Calculated properties

r2SCAN+rVV10 shifted to the HSE06 gap predicts that Bi6GeSe10 (space group #166) has a long-wavelength refractive index of 4.22, a high-frequency relative permittivity of 17.8, a refractive index at a wavelength of 589 nm of 5.82, an optical birefringence (λ → ∞) of 0.198, a birefringence Δn at 589 nm of 1.047 and a direct-transition absorption onset at α = 1 × 10⁴ cm⁻¹ of 1.29 eV.